Relaxed structures from a DFT study of the reaction Si-H* + B(OiPr)3 → Si-B(OiPr)2* + iPrOH (ligand exchange on a hydrogen-ended surface) on Si(100)-(2×1), with one H on each dimer atom

They can include metastable forms, forms that only their symmetry keeps from distorting, and reference structures, such as a clean host or a free molecule. Many lattices were held, and may come from another functional. Learned potentials proposed many of the starting structures, and made any amorphous part.

A slab (1 B, 9 C, 45 H, 3 O and 56 Si atoms), relaxed in r2SCAN+rVV10 with the first 32 atoms held:
114
Lattice="10.8715 0 0 0 10.8715 0 0 0 27.5" pbc="T T F"
H 0.806 0.806 6.006
H 6.239 0.804 6
H 1.912 1.912 6.006
H 7.35 1.914 6
H 3.524 3.524 6.006
H 8.957 3.522 6
H 4.63 4.63 6.006
H 10.068 4.632 6
H 0.804 6.239 6
H 6.242 6.242 6.006
H 7.348 7.348 6.006
H 1.914 7.35 6
H 3.522 8.957 6
H 8.959 8.959 6.006
H 4.632 10.068 6
H 10.066 10.066 6.006
Si 0 0 6.928
Si 5.436 0 6.928
Si 2.718 2.718 6.928
Si 8.154 2.718 6.928
Si 0 5.436 6.928
Si 5.436 5.436 6.928
Si 2.718 8.154 6.928
Si 8.154 8.154 6.928
Si 4.077 1.359 8.287
Si 9.513 1.359 8.287
Si 1.359 4.077 8.287
Si 6.795 4.077 8.287
Si 4.077 6.795 8.287
Si 9.513 6.795 8.287
Si 1.359 9.513 8.287
Si 6.795 9.513 8.287
Si 8.13 0.025 9.643
Si 5.46 2.695 9.64
Si 10.848 2.74 9.643
Si 8.177 5.411 9.641
Si 2.694 5.462 9.642
Si 0.022 8.133 9.641
Si 5.411 8.178 9.642
Si 2.74 10.849 9.642
Si 1.358 1.358 10.917
Si 4.078 4.078 10.909
Si 6.793 6.793 10.909
Si 9.513 9.515 10.915
Si 6.795 1.362 11.083
Si 9.511 4.074 11.082
Si 1.357 6.799 11.08
Si 4.075 9.514 11.081
Si 10.869 0.002 12.237
Si 2.721 2.721 12.221
Si 5.434 5.436 12.226
Si 8.151 8.152 12.219
Si 5.434 0.003 12.479
Si 8.153 2.718 12.489
Si 10.869 5.439 12.476
Si 2.713 8.159 12.482
Si 9.585 1.282 13.734
Si 4 1.441 13.716
Si 1.438 4.006 13.708
Si 6.714 4.157 13.723
Si 4.15 6.72 13.713
Si 9.431 6.873 13.712
Si 6.872 9.436 13.708
Si 1.28 9.59 13.731
Si 2.211 0.517 14.936
Si 0.513 2.221 14.929
Si 4.923 3.231 14.939
Si 3.221 4.934 14.934
Si 7.641 5.951 14.935
Si 5.935 7.654 14.927
Si 10.358 8.654 14.939
Si 8.656 10.352 14.939
H 2.596 0.161 16.333
H 0.163 2.626 16.32
H 5.298 2.853 16.333
H 2.838 5.314 16.328
H 8.025 5.576 16.327
H 5.538 8.048 16.31
H 10.718 8.257 16.33
H 8.263 10.702 16.334
H 8.144 2.2 16.891
H 1.8 9.115 17.606
H 8.922 3.549 17.738
C 8.416 2.59 17.876
H 10.207 1.403 18.015
H 7.117 7.037 18.069
H 6.744 9.506 18.276
H 7.497 2.761 18.444
C 9.316 1.621 18.616
H 10.769 7.996 18.738
C 1.827 8.947 18.685
O 8.58 0.396 18.79
H 5.587 7.385 18.897
H 2.403 8.038 18.879
C 6.675 7.467 18.97
O 10.604 10.044 18.96
B 9.237 10.082 18.965
C 7.091 8.914 19.134
O 8.531 8.926 19.135
C 0.426 8.814 19.244
H 2.341 9.793 19.151
H 7.012 6.882 19.831
H 10.303 3.086 19.856
C 9.745 2.153 19.971
H 5.46 9.486 20.419
C 6.553 9.518 20.418
H 10.384 1.43 20.482
H 6.868 10.557 20.521
H 8.867 2.351 20.593
C 0.423 8.563 20.741
H 0.936 7.626 20.972
H 10.271 8.494 21.116
H 6.913 8.947 21.279
H 0.937 9.376 21.261

A slab (1 B, 9 C, 45 H, 3 O and 56 Si atoms), relaxed in r2SCAN+rVV10 with the first 32 atoms held:
114
Lattice="10.8715 0 0 0 10.8715 0 0 0 27.5" pbc="T T F"
H 0.806 0.806 6.006
H 6.239 0.804 6
H 1.912 1.912 6.006
H 7.35 1.914 6
H 3.524 3.524 6.006
H 8.957 3.522 6
H 4.63 4.63 6.006
H 10.068 4.632 6
H 0.804 6.239 6
H 6.242 6.242 6.006
H 7.348 7.348 6.006
H 1.914 7.35 6
H 3.522 8.957 6
H 8.959 8.959 6.006
H 4.632 10.068 6
H 10.066 10.066 6.006
Si 0 0 6.928
Si 5.436 0 6.928
Si 2.718 2.718 6.928
Si 8.154 2.718 6.928
Si 0 5.436 6.928
Si 5.436 5.436 6.928
Si 2.718 8.154 6.928
Si 8.154 8.154 6.928
Si 4.077 1.359 8.287
Si 9.513 1.359 8.287
Si 1.359 4.077 8.287
Si 6.795 4.077 8.287
Si 4.077 6.795 8.287
Si 9.513 6.795 8.287
Si 1.359 9.513 8.287
Si 6.795 9.513 8.287
Si 8.132 0.025 9.643
Si 5.465 2.688 9.639
Si 10.848 2.738 9.643
Si 8.177 5.414 9.648
Si 2.693 5.46 9.636
Si 0.017 8.134 9.641
Si 5.413 8.178 9.64
Si 2.744 10.849 9.645
Si 1.356 1.355 10.918
Si 4.077 4.072 10.897
Si 6.798 6.807 10.918
Si 9.51 9.517 10.92
Si 6.803 1.36 11.087
Si 9.508 4.065 11.085
Si 1.351 6.793 11.071
Si 4.088 9.518 11.083
Si 2.72 2.721 12.216
Si 5.439 5.424 12.205
Si 8.143 8.178 12.245
Si -0.001 10.868 12.241
Si 5.453 0.004 12.493
Si 8.161 2.705 12.505
Si 10.863 5.431 12.471
Si 2.713 8.155 12.457
Si 4.009 1.446 13.706
Si 1.433 4.001 13.707
Si 6.712 4.154 13.717
Si 4.141 6.709 13.669
Si 9.428 6.869 13.702
Si 1.288 9.574 13.718
Si 9.591 1.253 13.762
Si 6.891 9.47 13.776
Si 2.237 0.493 14.915
Si 0.542 2.193 14.926
Si 4.917 3.244 14.931
Si 3.217 4.942 14.916
Si 7.621 5.964 14.909
Si 5.912 7.643 14.884
Si 10.363 8.641 14.918
Si 8.677 10.369 15.071
H 2.645 0.134 16.304
H 0.218 2.567 16.334
H 5.274 2.897 16.332
H 8.945 2.93 16.331
H 2.84 5.334 16.308
H 7.947 5.633 16.319
H 5.475 7.943 16.276
H 10.751 8.189 16.289
H 6.272 10.063 16.786
O 8.339 3.033 17.077
B 8.789 10.607 17.124
H 10.452 4.697 17.167
O 10.091 10.765 17.511
H 6.182 1.511 17.747
H 1.325 9.26 17.852
C 6.439 10.246 17.857
H 4.678 0.601 18.016
C 9.876 4.656 18.096
H 9.175 5.495 18.102
O 7.852 10.403 18.074
C 9.139 3.332 18.233
C 5.742 0.656 18.265
H 9.875 2.527 18.352
H 6.515 8.146 18.371
H 1.705 0 18.487
H 4.913 8.886 18.533
C 5.985 9.053 18.671
C 1.141 9.953 18.676
C 10.538 10.267 18.805
H 10.575 4.783 18.929
H 9.974 9.347 19.004
H 5.838 0.813 19.344
H 7.431 4.107 19.276
C 8.196 3.336 19.415
H 7.697 2.371 19.515
H 1.509 9.505 19.602
H 6.176 9.237 19.732
H 10.862 1.296 19.776
C 10.269 0.389 19.918
H 9.213 0.652 19.964
H 8.739 3.547 20.34
H 10.558 10.818 20.876

A slab (1 B, 9 C, 45 H, 3 O and 56 Si atoms), relaxed in r2SCAN+rVV10 with the first 32 atoms held:
114
Lattice="10.8715 0 0 0 10.8715 0 0 0 27.5" pbc="T T F"
H 0.806 0.806 6.005
H 6.239 0.804 6
H 1.912 1.912 6.005
H 7.35 1.914 6
H 3.524 3.524 6.005
H 8.957 3.522 6
H 4.63 4.63 6.005
H 10.068 4.632 6
H 0.804 6.239 6
H 6.242 6.242 6.005
H 7.348 7.348 6.005
H 1.914 7.35 6
H 3.522 8.957 6
H 8.959 8.959 6.005
H 4.632 10.068 6
H 10.066 10.066 6.005
Si 0 0 6.928
Si 5.436 0 6.928
Si 2.718 2.718 6.928
Si 8.154 2.718 6.928
Si 0 5.436 6.928
Si 5.436 5.436 6.928
Si 2.718 8.154 6.928
Si 8.154 8.154 6.928
Si 4.077 1.359 8.287
Si 9.513 1.359 8.287
Si 1.359 4.077 8.287
Si 6.795 4.077 8.287
Si 4.077 6.795 8.287
Si 9.513 6.795 8.287
Si 1.359 9.513 8.287
Si 6.795 9.513 8.287
Si 8.13 0.025 9.641
Si 5.459 2.695 9.641
Si 10.847 2.742 9.642
Si 8.177 5.41 9.642
Si 2.695 5.459 9.641
Si 0.024 8.13 9.64
Si 5.414 8.176 9.642
Si 2.741 10.848 9.642
Si 1.357 1.359 10.912
Si 4.077 4.077 10.913
Si 6.795 6.79 10.914
Si 9.513 9.514 10.91
Si 6.796 1.361 11.082
Si 9.509 4.073 11.084
Si 1.358 6.794 11.079
Si 4.078 9.512 11.08
Si 10.867 0.003 12.227
Si 2.716 2.719 12.224
Si 5.437 5.431 12.232
Si 8.157 8.152 12.221
Si 5.437 0.002 12.478
Si 8.15 2.717 12.492
Si 10.87 5.434 12.479
Si 2.719 8.152 12.477
Si 9.585 1.277 13.73
Si 4 1.437 13.714
Si 1.434 4 13.716
Si 6.712 4.151 13.735
Si 4.151 6.717 13.718
Si 9.436 6.87 13.717
Si 6.876 9.435 13.708
Si 1.283 9.589 13.709
Si 2.21 0.507 14.924
Si 0.512 2.207 14.933
Si 4.914 3.222 14.947
Si 3.219 4.931 14.937
Si 7.643 5.951 14.935
Si 5.943 7.653 14.925
Si 10.373 8.658 14.931
Si 8.661 10.35 14.94
H 2.58 0.137 16.321
H 0.163 2.575 16.337
H 5.259 2.828 16.344
H 2.838 5.311 16.331
H 8.02 5.593 16.331
H 5.573 8.046 16.316
H 10.775 8.285 16.32
H 8.268 10.705 16.331
H 7.925 2.515 16.448
H 9.009 3.517 17.433
C 8.115 2.889 17.46
H 4.748 0.04 17.648
H 7.264 3.509 17.758
H 8.971 7.789 17.807
H 3.968 8.551 17.785
H 7.207 7.769 18.041
H 9.124 1.104 18.104
H 2.665 9.644 18.293
O 7.083 0.974 18.419
C 8.298 1.747 18.433
C 8.17 7.633 18.537
C 3.663 9.276 18.544
C 4.648 10.425 18.629
H 8.23 6.6 18.893
B 7.087 10.551 18.864
O 5.922 9.849 18.974
O 8.272 9.961 19.204
H 3.25 1 19.395
H 3.611 8.762 19.509
C 4.226 0.582 19.662
H 4.948 1.398 19.719
C 8.323 8.606 19.69
H 10.473 8.621 19.703
C 8.575 2.237 19.843
H 9.497 2.826 19.868
H 7.751 2.87 20.189
H 7.495 8.463 20.396
C 9.649 8.452 20.404
H 8.688 1.396 20.529
H 4.139 0.11 20.646
H 9.748 7.444 20.816
H 9.737 9.172 21.22

A slab (1 B, 9 C, 45 H, 3 O and 56 Si atoms), relaxed in r2SCAN+rVV10 with the first 32 atoms held:
114
Lattice="10.8715 0 0 0 10.8715 0 0 0 27.5" pbc="T T F"
H 0.806 0.806 6.005
H 6.239 0.804 6
H 1.912 1.912 6.005
H 7.35 1.914 6
H 3.524 3.524 6.005
H 8.957 3.522 6
H 4.63 4.63 6.005
H 10.068 4.632 6
H 0.804 6.239 6
H 6.242 6.242 6.005
H 7.348 7.348 6.005
H 1.914 7.35 6
H 3.522 8.957 6
H 8.959 8.959 6.005
H 4.632 10.068 6
H 10.066 10.066 6.005
Si 0 0 6.928
Si 5.436 0 6.928
Si 2.718 2.718 6.928
Si 8.154 2.718 6.928
Si 0 5.436 6.928
Si 5.436 5.436 6.928
Si 2.718 8.154 6.928
Si 8.154 8.154 6.928
Si 4.077 1.359 8.287
Si 9.513 1.359 8.287
Si 1.359 4.077 8.287
Si 6.795 4.077 8.287
Si 4.077 6.795 8.287
Si 9.513 6.795 8.287
Si 1.359 9.513 8.287
Si 6.795 9.513 8.287
Si 8.13 0.023 9.641
Si 5.459 2.695 9.642
Si 10.847 2.743 9.641
Si 8.177 5.411 9.641
Si 2.695 5.46 9.641
Si 0.025 8.13 9.641
Si 5.414 8.176 9.642
Si 2.741 10.848 9.642
Si 1.359 1.362 10.91
Si 4.078 4.08 10.914
Si 6.795 6.791 10.915
Si 9.513 9.512 10.911
Si 6.794 1.359 11.081
Si 9.51 4.075 11.083
Si 1.361 6.796 11.08
Si 4.079 9.512 11.08
Si 10.869 0.004 12.221
Si 2.718 2.721 12.223
Si 5.436 5.435 12.235
Si 8.158 8.148 12.224
Si 8.149 2.717 12.484
Si 0.001 5.437 12.477
Si 2.724 8.153 12.48
Si 5.438 10.87 12.481
Si 9.583 1.278 13.719
Si 4.001 1.44 13.714
Si 1.436 4.005 13.714
Si 6.714 4.15 13.729
Si 4.157 6.72 13.73
Si 9.441 6.868 13.72
Si 6.877 9.429 13.711
Si 1.285 9.594 13.704
Si 2.2 0.521 14.916
Si 0.5 2.217 14.925
Si 4.92 3.224 14.946
Si 3.222 4.929 14.941
Si 7.653 5.938 14.941
Si 5.956 7.646 14.942
Si 10.378 8.662 14.924
Si 8.665 10.35 14.93
H 2.558 0.166 16.316
H 0.139 2.585 16.326
H 5.276 2.834 16.341
H 2.839 5.302 16.335
H 8.028 5.559 16.335
H 5.609 8.031 16.341
H 10.787 8.298 16.311
H 8.274 10.701 16.322
H 7.843 2.29 16.783
H 3.542 8.47 17.312
H 4.436 10.77 17.602
C 8.001 2.522 17.84
H 9.3 7.457 17.824
H 8.929 3.093 17.932
H 2.285 9.492 18.034
H 7.171 3.15 18.179
C 3.271 9.052 18.197
H 8.887 0.616 18.3
O 6.828 0.556 18.495
C 4.302 10.126 18.482
C 8.075 1.256 18.668
H 6.978 7.521 18.685
O 5.542 9.444 18.732
B 6.748 10.083 18.735
C 9.108 7.319 18.889
H 3.208 8.369 19.049
O 7.883 9.358 18.974
H 9.091 6.246 19.1
C 7.792 7.953 19.281
H 9.932 7.773 19.449
H 2.967 0.619 19.479
C 3.914 0.107 19.676
H 4.677 0.858 19.884
C 8.292 1.54 20.143
H 9.24 2.064 20.297
H 7.483 2.167 20.529
H 3.783 10.347 20.56
H 8.32 0.609 20.712
C 7.482 7.783 20.757
H 7.407 6.722 21.012
H 6.534 8.264 21.009
H 8.278 8.228 21.361

A slab (1 B, 9 C, 45 H, 3 O and 56 Si atoms), relaxed in r2SCAN+rVV10 with the first 32 atoms held:
114
Lattice="10.8715 0 0 0 10.8715 0 0 0 27.5" pbc="T T F"
H 0.806 0.806 6.005
H 6.239 0.804 6
H 1.912 1.912 6.005
H 7.35 1.914 6
H 3.524 3.524 6.005
H 8.957 3.522 6
H 4.63 4.63 6.005
H 10.068 4.632 6
H 0.804 6.239 6
H 6.242 6.242 6.005
H 7.348 7.348 6.005
H 1.914 7.35 6
H 3.522 8.957 6
H 8.959 8.959 6.005
H 4.632 10.068 6
H 10.066 10.066 6.005
Si 0 0 6.928
Si 5.436 0 6.928
Si 2.718 2.718 6.928
Si 8.154 2.718 6.928
Si 0 5.436 6.928
Si 5.436 5.436 6.928
Si 2.718 8.154 6.928
Si 8.154 8.154 6.928
Si 4.077 1.359 8.287
Si 9.513 1.359 8.287
Si 1.359 4.077 8.287
Si 6.795 4.077 8.287
Si 4.077 6.795 8.287
Si 9.513 6.795 8.287
Si 1.359 9.513 8.287
Si 6.795 9.513 8.287
Si 8.131 0.024 9.641
Si 5.46 2.694 9.641
Si 10.847 2.742 9.642
Si 8.177 5.411 9.642
Si 2.694 5.459 9.64
Si 0.024 8.13 9.641
Si 5.413 8.176 9.642
Si 2.741 10.848 9.642
Si 1.358 1.359 10.914
Si 4.076 4.077 10.911
Si 6.795 6.792 10.914
Si 9.513 9.514 10.912
Si 6.797 1.36 11.08
Si 9.511 4.075 11.084
Si 1.358 6.794 11.08
Si 4.077 9.512 11.08
Si 10.87 0.002 12.229
Si 2.718 2.719 12.224
Si 5.435 5.432 12.228
Si 8.156 8.153 12.223
Si 5.438 0.001 12.477
Si 8.153 2.717 12.487
Si 0 5.435 12.482
Si 2.718 8.151 12.479
Si 9.589 1.28 13.729
Si 4.004 1.438 13.712
Si 1.437 4 13.719
Si 6.714 4.15 13.725
Si 4.153 6.717 13.717
Si 9.437 6.873 13.719
Si 6.874 9.436 13.711
Si 1.282 9.587 13.715
Si 2.217 0.504 14.924
Si 0.517 2.204 14.936
Si 4.923 3.222 14.945
Si 3.225 4.929 14.938
Si 7.641 5.947 14.928
Si 5.943 7.65 14.928
Si 10.368 8.662 14.938
Si 8.658 10.357 14.939
H 2.598 0.136 16.318
H 0.17 2.57 16.34
H 5.283 2.834 16.34
H 2.846 5.308 16.332
H 8.014 5.579 16.321
H 5.572 8.032 16.321
H 10.758 8.288 16.331
H 8.263 10.723 16.327
H 7.97 2.659 16.531
C 8.228 2.993 17.541
H 9.12 3.62 17.479
H 8.47 7.925 17.479
H 3.986 8.881 17.756
H 4.861 0.329 17.864
H 7.4 3.602 17.919
H 9.251 1.168 18.035
H 6.976 7.707 18.413
O 7.24 1.064 18.507
C 8.468 1.812 18.455
C 8.066 7.67 18.463
H 2.762 9.935 18.488
C 3.759 9.508 18.621
H 8.374 6.647 18.699
C 4.792 10.604 18.785
B 7.242 10.617 18.875
O 6.057 9.946 18.993
O 8.436 9.999 19.11
C 8.598 8.628 19.513
H 3.748 8.874 19.513
H 9.686 8.507 19.573
H 3.504 1.131 19.797
H 9.803 2.804 19.829
C 8.868 2.238 19.856
C 4.471 0.644 19.955
H 5.233 1.417 20.065
H 8.091 2.873 20.294
H 9.013 1.365 20.495
H 4.417 0.062 20.88
C 8.003 8.388 20.889
H 6.917 8.486 20.862
H 8.255 7.381 21.235
H 8.406 9.106 21.608

A slab (1 B, 9 C, 45 H, 3 O and 56 Si atoms), relaxed in r2SCAN+rVV10 with the first 32 atoms held:
114
Lattice="10.8715 0 0 0 10.8715 0 0 0 27.5" pbc="T T F"
H 0.806 0.806 6.006
H 6.239 0.804 6
H 1.912 1.912 6.006
H 7.35 1.914 6
H 3.524 3.524 6.006
H 8.957 3.522 6
H 4.63 4.63 6.006
H 10.068 4.632 6
H 0.804 6.239 6
H 6.242 6.242 6.006
H 7.348 7.348 6.006
H 1.914 7.35 6
H 3.522 8.957 6
H 8.959 8.959 6.006
H 4.632 10.068 6
H 10.066 10.066 6.006
Si 0 0 6.928
Si 5.436 0 6.928
Si 2.718 2.718 6.928
Si 8.154 2.718 6.928
Si 0 5.436 6.928
Si 5.436 5.436 6.928
Si 2.718 8.154 6.928
Si 8.154 8.154 6.928
Si 4.077 1.359 8.287
Si 9.513 1.359 8.287
Si 1.359 4.077 8.287
Si 6.795 4.077 8.287
Si 4.077 6.795 8.287
Si 9.513 6.795 8.287
Si 1.359 9.513 8.287
Si 6.795 9.513 8.287
Si 8.13 0.023 9.642
Si 5.459 2.694 9.642
Si 10.851 2.739 9.643
Si 8.178 5.413 9.642
Si 2.695 5.459 9.641
Si 0.023 8.13 9.641
Si 5.412 8.179 9.642
Si 2.743 10.848 9.643
Si 1.362 1.358 10.916
Si 4.076 4.075 10.912
Si 6.794 6.795 10.913
Si 9.511 9.511 10.913
Si 6.793 1.357 11.082
Si 9.512 4.074 11.079
Si 1.361 6.796 11.08
Si 4.079 9.514 11.085
Si 2.722 2.717 12.231
Si 5.435 5.435 12.224
Si 8.15 8.154 12.229
Si 0.001 10.867 12.225
Si 5.437 0 12.49
Si 8.152 2.714 12.479
Si 0.002 5.434 12.475
Si 2.719 8.154 12.482
Si 9.589 1.277 13.712
Si 4.001 1.437 13.732
Si 1.436 4.002 13.717
Si 6.714 4.149 13.713
Si 4.155 6.716 13.718
Si 9.436 6.866 13.71
Si 6.875 9.436 13.731
Si 1.281 9.586 13.72
Si 2.2 0.511 14.934
Si 0.501 2.212 14.926
Si 4.929 3.233 14.946
Si 3.223 4.931 14.938
Si 7.648 5.935 14.924
Si 5.949 7.635 14.936
Si 10.365 8.648 14.932
Si 8.674 10.361 14.94
H 2.558 0.137 16.33
H 0.116 2.589 16.317
H 5.32 2.883 16.342
H 2.845 5.311 16.331
H 8.017 5.558 16.32
H 5.582 7.981 16.341
H 10.737 8.245 16.32
H 8.316 10.752 16.33
H 5.581 0.202 16.441
H 4.589 9.954 17.396
C 5.217 10.846 17.448
H 0.374 10.062 17.736
H 4.601 0.814 17.785
H 10.197 4.217 17.752
H 7.869 3.357 17.857
H 0.358 0.944 18.037
H 7.021 9.829 18.03
O 7.126 0.984 18.438
C 6.37 10.63 18.403
H 9.142 5.45 18.464
C 0.506 10.837 18.497
C 9.566 4.454 18.611
C 8.464 3.428 18.778
B 8.428 0.982 18.857
H 1.536 10.782 18.864
O 9.108 2.157 18.999
O 9.045 10.667 19.134
H 10.194 4.474 19.506
H 10.428 8.474 19.563
C 10.395 10.623 19.631
H 7.065 4.726 19.781
H 5.319 9.356 19.79
C 5.899 10.283 19.803
C 7.55 3.759 19.944
H 6.774 3 20.056
H 5.264 0.211 20.196
C 10.568 9.273 20.297
H 10.515 0.554 20.371
H 6.751 10.145 20.472
H 0.699 9.18 20.721
H 8.131 3.817 20.87
H 9.837 9.138 21.097

A slab (1 B, 6 C, 37 H, 2 O and 56 Si atoms), relaxed in r2SCAN+rVV10 with the first 32 atoms held:
102
Lattice="10.8715 0 0 0 10.8715 0 0 0 27.5" pbc="T T F"
H 0.806 0.806 6.005
H 6.239 0.804 6
H 1.912 1.912 6.005
H 7.35 1.914 6
H 3.524 3.524 6.005
H 8.957 3.522 6
H 4.63 4.63 6.005
H 10.068 4.632 6
H 0.804 6.239 6
H 6.242 6.242 6.005
H 7.348 7.348 6.005
H 1.914 7.35 6
H 3.522 8.957 6
H 8.959 8.959 6.005
H 4.632 10.068 6
H 10.066 10.066 6.005
Si 0 0 6.928
Si 5.436 0 6.928
Si 2.718 2.718 6.928
Si 8.154 2.718 6.928
Si 0 5.436 6.928
Si 5.436 5.436 6.928
Si 2.718 8.154 6.928
Si 8.154 8.154 6.928
Si 4.077 1.359 8.287
Si 9.513 1.359 8.287
Si 1.359 4.077 8.287
Si 6.795 4.077 8.287
Si 4.077 6.795 8.287
Si 9.513 6.795 8.287
Si 1.359 9.513 8.287
Si 6.795 9.513 8.287
Si 8.129 0.025 9.642
Si 5.461 2.693 9.642
Si 10.847 2.741 9.64
Si 8.178 5.409 9.644
Si 2.696 5.458 9.641
Si 0.022 8.131 9.64
Si 5.413 8.177 9.639
Si 2.742 10.849 9.644
Si 1.353 1.36 10.913
Si 4.077 4.073 10.913
Si 6.794 6.795 10.91
Si 9.513 9.517 10.911
Si 6.797 1.361 11.086
Si 9.508 4.065 11.085
Si 1.356 6.793 11.075
Si 4.086 9.515 11.08
Si 10.86 0.011 12.231
Si 2.715 2.716 12.226
Si 5.441 5.43 12.223
Si 8.151 8.16 12.219
Si 5.447 -0.001 12.49
Si 8.158 2.706 12.501
Si 10.869 5.428 12.472
Si 2.719 8.156 12.464
Si 3.999 1.434 13.717
Si 1.427 3.994 13.717
Si 6.72 4.153 13.726
Si 4.147 6.715 13.699
Si 9.433 6.869 13.695
Si 6.896 9.442 13.733
Si 1.288 9.595 13.695
Si 9.572 1.254 13.757
Si 2.208 0.505 14.933
Si 0.5 2.205 14.942
Si 4.916 3.234 14.926
Si 3.216 4.934 14.923
Si 7.643 5.958 14.925
Si 5.931 7.651 14.909
Si 10.38 8.65 14.898
Si 8.663 10.347 15.033
H 10.834 8.208 16.248
H 2.588 0.119 16.325
H 0.147 2.588 16.343
H 5.272 2.867 16.324
H 2.846 5.316 16.319
H 8.035 5.616 16.325
H 5.527 8.031 16.295
B 8.163 0.009 16.955
O 7.872 1.326 17.122
H 8.464 8.278 17.062
H 7.111 3.802 17.695
H 8.84 3.58 18.008
O 8.129 10.07 18.044
C 8.403 8.662 18.092
H 5.476 1.915 18.235
H 6.305 8.2 18.329
H 10.528 9.002 18.306
C 7.837 3.351 18.376
C 7.62 1.856 18.454
H 7.403 6.904 18.83
H 9.986 7.395 18.82
C 7.256 7.987 18.818
C 9.725 8.456 18.804
C 6.221 1.492 18.913
H 6.092 0.41 18.952
H 8.355 1.403 19.131
H 7.714 3.803 19.364
H 9.649 8.814 19.835
H 6.043 1.897 19.913
H 7.206 8.344 19.851

A slab (1 B, 6 C, 37 H, 2 O and 56 Si atoms), relaxed in r2SCAN+rVV10 with the first 32 atoms held:
102
Lattice="10.8715 0 0 0 10.8715 0 0 0 27.5" pbc="T T F"
H 0.806 0.806 6.005
H 6.239 0.804 6
H 1.912 1.912 6.005
H 7.35 1.914 6
H 3.524 3.524 6.005
H 8.957 3.522 6
H 4.63 4.63 6.005
H 10.068 4.632 6
H 0.804 6.239 6
H 6.242 6.242 6.005
H 7.348 7.348 6.005
H 1.914 7.35 6
H 3.522 8.957 6
H 8.959 8.959 6.005
H 4.632 10.068 6
H 10.066 10.066 6.005
Si 0 0 6.928
Si 5.436 0 6.928
Si 2.718 2.718 6.928
Si 8.154 2.718 6.928
Si 0 5.436 6.928
Si 5.436 5.436 6.928
Si 2.718 8.154 6.928
Si 8.154 8.154 6.928
Si 4.077 1.359 8.287
Si 9.513 1.359 8.287
Si 1.359 4.077 8.287
Si 6.795 4.077 8.287
Si 4.077 6.795 8.287
Si 9.513 6.795 8.287
Si 1.359 9.513 8.287
Si 6.795 9.513 8.287
Si 8.13 0.024 9.642
Si 5.46 2.693 9.643
Si 10.847 2.742 9.64
Si 8.177 5.411 9.642
Si 2.696 5.458 9.642
Si 0.022 8.13 9.64
Si 5.413 8.177 9.64
Si 2.744 10.848 9.642
Si 1.357 1.359 10.908
Si 4.079 4.076 10.916
Si 6.794 6.794 10.913
Si 9.512 9.513 10.912
Si 6.796 1.36 11.085
Si 9.507 4.069 11.082
Si 1.358 6.794 11.078
Si 4.085 9.515 11.082
Si 10.867 0.007 12.222
Si 2.714 2.716 12.223
Si 5.442 5.433 12.23
Si 8.149 8.157 12.226
Si 8.156 2.709 12.495
Si 10.867 5.431 12.473
Si 2.721 8.156 12.471
Si 5.446 10.869 12.491
Si 9.579 1.257 13.731
Si 3.997 1.433 13.716
Si 1.426 3.996 13.712
Si 6.718 4.148 13.731
Si 4.152 6.72 13.71
Si 9.432 6.867 13.707
Si 6.894 9.441 13.737
Si 1.284 9.593 13.699
Si 2.205 0.505 14.93
Si 0.498 2.204 14.93
Si 4.907 3.235 14.925
Si 3.212 4.936 14.921
Si 7.645 5.946 14.939
Si 5.94 7.649 14.931
Si 10.373 8.655 14.909
Si 8.667 10.365 15.011
H 2.58 0.123 16.325
H 0.139 2.582 16.33
H 5.235 2.881 16.332
H 2.84 5.309 16.319
H 8.029 5.583 16.339
H 5.552 8.023 16.325
H 10.818 8.221 16.265
O 7.769 1.507 16.83
B 8.119 0.196 16.862
H 8.538 8.531 17.197
H 7.14 3.271 17.549
C 7.429 2.311 17.992
O 8.091 10.374 18.027
H 5.432 1.486 18.075
C 8.494 9.005 18.189
H 10.589 9.53 18.221
H 9.48 2.919 18.265
H 6.466 8.356 18.553
C 6.244 1.747 18.757
C 9.865 8.987 18.832
C 8.656 2.52 18.859
H 10.22 7.96 18.954
C 7.446 8.308 19.033
H 7.713 7.257 19.171
H 6.523 0.86 19.326
H 8.972 1.579 19.317
H 5.87 2.507 19.45
H 8.428 3.233 19.657
H 9.818 9.46 19.818
H 7.379 8.783 20.016
